Simulation summary

Crystal & Space group & Case & Method & Remark & Result \\
\hline
an extra Bi atom in amorphous La2O3 & - & charge +1, mean over cells & DD-PBE0 on r2SCAN geometries & not checked against measurements; a learned potential made the glass; a lower path may be missing; a saddle is unconfirmed; the glass settles at the lowest site, which raises the barrier & energy barrier to migrate 10 Å from the most stable site 6.62 eV \\
amorphous HfO2 with 6.7 F atoms/nm² & - & C atom (bonded to 3 H and C) of intact adsorbed EtSH, coverage 0.84 per nm² & r2SCAN on r2SCAN+rVV10 geometries & one small patch, and a learned potential made the glass; the surface is metastable, as it has a lower form & ground-state q_Bader(C) 0.02 e; Bader charge of C with the core hole (hole charge included) -1.11 e; Bader electron gain ΔN of the adsorbate in response to core ionization (overestimates the transferred charge) 0.07 \\
SeZn & - & interstitial H atom, net spin 1 μB at charge 0 and 0 μB at charge -1 & r2SCAN & one charge is never the lowest (negative U); from an extrapolated curve; such values missed their lab check & Franck–Condon relaxation energy in charge state 0 after a vertical transition from charge state -1 0.68 eV \\
[Au(C2HO4)(H2O)3]²⁺ complex in water & - & square planar, singlet, ligand bound by 1 carboxyl O, protonated at carboxyl O; ligand, in any protonation state: oxalate & ωB97M-V/SMD//B3LYP-D4 with no outer waters & - & highest occupied molecular orbital (HOMO) energy -11.167 eV; lowest unoccupied MO energy (orbital may be spatially diffuse) -2.848 eV; ΔE_solv (continuum model) -1048.0 kJ mol⁻¹; μ (center-of-mass origin) 16.67 D \\
non-crystalline Ga-Zn oxide of metal composition Ga:Zn = 2:1 & - & Ga atom (bonded to 4 O; 3.02 Å from the defect) at an O vacancy (charge +2; the missing O was bonded to 3 Ga; nearest metals Ga at 2.1 Å, Ga at 2.1 Å, Ga at 2.6 Å, Ga at 2.8 Å and Zn at 2.9 Å) & HSE06 on r2SCAN geometries & such values missed their lab check; a learned potential made the glass & gallium-71 quadrupolar coupling C_Q 5.7 MHz \\
4H-SiC & P63mc & C on Si's site next to S on C's site, 4H polytype, charge +1, spin 1/2, on the hexagonal site of C and the quasi-cubic site of Si, about Cs symmetry, nucleus: C with 4 Si at 1.87 to 1.90 Å, 4.34 Å from the atom with the most spin, mean of 2 alike & HSE06 & - & ¹³C hyperfine tensor eigenvalue with the smallest absolute value 14.4 MHz; A(¹³C) principal value (second largest in magnitude) 14.4 MHz; ¹³C hyperfine principal value Azz (largest in magnitude) 18.4 MHz; core spin-polarisation contribution to the ¹³C Fermi contact term -0.96 MHz \\
excess oxygen atom in a-ZrB2 & - & in one cell, at the highest saddle of the easiest endless path, with nearby atoms B 1.43, Zr 2.06, Zr 2.08 Å away, without zero-point energy & r2SCAN & not checked against measurements; for H in metallic glasses such barriers are mostly above the measured ones; a learned potential made the glass & permeation activation energy (per atom, referenced to gas-phase triplet O2) -1.70 eV; diffusivity activation energy (Ea) 2.71 eV \\
β-Si3N4(0001) with 6.0 NH2 and 6.0 NH per nm² & - & gain peak (mostly the symmetric C-H stretch of CH2 bonded to two C) in the infrared difference spectrum (after less before, reacting groups only, field normal to the surface, 20 cm-1 line width) of the step N-H* + Ru(EtCp)(dmpd) → N-Ru(EtCp)* + Hdmpd (dmpd = 2,4-dimethylpentadienyl), 1.5 nm² cell & r2SCAN+rVV10 & such values missed their lab check in r2SCAN+rVV10; the product may have lower forms & harmonic frequency 2978 1/cm \\
OH-terminated amorphous SiO2 (4.1 OH nm⁻²) & - & reaction O-H* + O-Al(OH)2* → (O)2Al(OH)* + H2O (condensation; following O-H* + AlMe3 → O-AlMe2* + CH4 and then O-AlMe2* + H2O → O-AlMe(OH)* + CH4 and then O-AlMe(OH)* + H2O → O-Al(OH)2* + CH4; the grafted Al is bonded to one O and one OH of the surface), 1.45 nm² cell & r2SCAN+rVV10 & not checked against measurements; one patch of a glass that a learned potential made & reaction barrier 0.59 eV; ΔE‡_rev (adsorbed products → TS) 0.59 eV; overall barrier Eb (biggest climb from any state to a downstream state, up to and including desorption) 1.59 eV \\
Al(CH3)2Cl(ads) → Al(CH3)2(ads) + Cl(ads) on Al-terminated Al3Ti(110) at an Cl precoverage of 10.0 nm⁻² & - & 1.4 nm² cell & rev-vdW-DF2 & the surface itself rearranges; counts from the reactant's rearranged layer; may include a further rebuilding of the surface & breaking Al-Cl bond distance at the TS 2.86 Å; magnitude of the TS imaginary frequency with the slab atoms held fixed 75 1/cm; q_Bader(ads) at the TS -0.96 e; zero-point vibrational energy correction to the forward reaction barrier -0.01 eV \\
bilayer GaSe-structure In2SSe in AbbA BaaB stacking with Se faces meeting at the interface (S-In-In-Se below, Se-In-In-S above) & - & sites lettered from the bottom, anions in capitals & rev-vdW-DF2 & not checked against measurements & valence-band maximum (VBM) vs. vacuum above the slab -6.181 eV; CBM energy referenced to the top-surface vacuum level -5.105 eV \\
amorphous In-Ga-Zn-O (In:Ga:Zn = 2:1:1) & - & O atom (neighbours Zn at 1.91 Å (which has 4 O), Zn at 1.98 Å (4 O), In at 2.20 Å (5 O), In at 2.39 Å (6 O); 2.67 Å from the defect) at an O vacancy (charge +2; the missing O was bonded to 3 In and 1 Zn; nearest metals In at 2.2 Å, In at 2.6 Å, Zn at 2.7 Å, In at 2.7 Å and In at 3.3 Å) & r2SCAN with a full core hole & such values missed their lab check; a learned potential made the glass; includes a lasting rearrangement of the glass & O K-edge XAS onset shift vs. the same atom in the defect-free structure 0.02 eV; O K-edge XANES centroid shift (same atom, with defect minus without) -0.28 eV \\
EtCp release from Al(N(CH3)2)2(EtCp)* to Al(N(CH3)2)2* on RuAl(110) terminated by both Al and Ru, with the EtCp remaining adsorbed as EtCp* & - & - & RPBE//rev-vdW-DF2 & an adsorbate's ring lies on the surface, and has nearly left its metal & activation barrier relative to the adsorbed reactant 0.71 eV \\
anatase TiO2 & I41/amd & Ni on Ti's site, net spin 1 μB at charge -1 and 2 μB at charge -2 & HISS & a lower electronic state was found; the host also self-traps holes; such barriers missed their lab check, and real ones can be far lower & non-radiative hole-capture barrier by Marcus theory, starting from charge state -2 0.04 eV \\
reaction NiCp(NO)* → Ni(cyclo[CCHCHCHCH])(NO)* + H* on Ni-terminated δ-Ni2Si(100) (axes b < a < c) precovered with 2.9 N(CH3)2 per nm² & - & 1.05 nm² cell & optB88-vdW//rev-vdW-DF2 & the same calculation in rev-vdW-DF2 missed its lab check on clean surfaces' barriers; the layer rearranges into a higher form than its reference, and a lower one may exist; an adsorbate's ring lies on the surface, and has nearly left its metal; the surface itself rearranges & activation barrier relative to the adsorbed reactant 1.03 eV \\
Ga2O3 in the amorphous phase & - & O atom (bonded to 3 Ga; 3.84 Å from the defect) at an O vacancy (charge 0; the missing O was bonded to 3 Ga; nearest metals Ga at 1.5 Å, Ga at 1.6 Å, Ga at 2.1 Å, Ga at 3.2 Å and Ga at 3.4 Å) & r2SCAN & such values missed their lab check; a learned potential made the glass & NQCC C_Q for ¹⁷O 6.78 MHz; EFG asymmetry parameter η 0.34 \\
Cl_O defect in amorphous InGaZnO4 with a low mass density of 5.24 g cm⁻³ & - & at an O site originally bonded to Ga at 1.86 Å, Ga at 1.90 Å, Zn at 2.03 Å, Zn at 2.27 Å & HSE06 & a learned potential made the glass; not checked against measurements; one site in one model; one of its charges may have a lower form; the ion has left its site, so it's more like an interstitial near a neutral vacancy; it settled at another place or with other bonds; includes a lasting rearrangement of the glass; a lower form of another sort isn't counted & transition level (+/−) below Ec -0.45 eV \\
Si & Fd-3m & interstitial Ge at the Lomer edge dislocation, Burgers vector 1/2⟨110⟩, line along ⟨110⟩, glide plane (001), core structure: 5/7 ring, one defect per 15.4 Å of line & r2SCAN & the crystal between the cell's cores is strongly sheared & nearest-neighbor distance of Ge at the dislocation core, charge state 0 2.36 Å; Löwdin Q(Ge), core site, charge state 0 0.04 e; lowest-energy site to core center distance (q = 0) 1.2 Å; Voronoi excess volume, before segregation, of its most favourable core site at charge 0 9.0 % \\
amorphous In-Ga-Zn-O (In:Ga:Zn = 2:1:3) & - & O atom (bonded to 3 In and 1 Zn; 2.73 Å from the defect) at an O vacancy holding two H (charge 0; as two H on metals; the missing O was bonded to 3 In and 1 Zn; nearest metals In at 2.0 Å, Zn at 2.3 Å, In at 2.5 Å, In at 2.5 Å and Zn at 2.6 Å) & HSE06 on r2SCAN geometries & such values missed their lab check; a learned potential made the glass & NQCC C_Q for ¹⁷O -3.13 MHz \\
SiH2Cl2 on the Si-terminated TiSi2(111) slab (Strukturbericht C54, initial F adatom density 15.4 per nm²) & - & 1.36 nm² cell & rev-vdW-DF2 & this method missed its lab check on clean surfaces; the surface itself rearranges; the layer rearranges into a lower form than its reference; an adsorbed state may be short-lived; may include a further rebuilding of the surface; it binds differently on the clean surface & shift in adsorption energy vs. the clean surface (positive if weaker) 0.11 eV \\
rutile GeO2 & P42/mnm & Ru on Ge's site, charge 0, spin 1, about D2h symmetry, nucleus: Ge with 6 O at 1.86 to 1.92 Å, 2.91 Å from the atom with the most spin, mean of 2 alike & HSE06 & the isotropic part lacks core polarization & a_iso(⁷³Ge) 3.07 MHz; anisotropic ⁷³Ge hyperfine coupling constant b (A∥ = a + 2b) 0.08 MHz \\
first intermediate of H3PO4-assisted hydrolysis of the Si-O bond of the SiO2 cluster model SiF3-OSiF3 in aqueous solution & - & 3 further explicit waters, etchant at 1 mol/L, associative path; at this point: adduct & B3LYP-D4/C-PCM & - & Si–O(leaving group) distance 1.659 Å \\
AlNi & Pm-3m & Nb-for-Al substitution & r2SCAN & not checked against measurements & dissolution energy of Nb with elemental bulk Nb and Al as reference states 1.60 eV \\
wurtzite AlN & P63mc & Zn on Al's site next to a vacancy of N, charge +1, spin 1/2, about Cs symmetry, nucleus: N with 4 Al at 1.85 to 1.91 Å, 1.85 Å from the atom with the most spin, mean of 2 alike & r2SCAN on HSE06 geometries & - & ¹⁴N NQCC 0.46 MHz; Voronoi atomic spin population ρ 0.030 electrons \\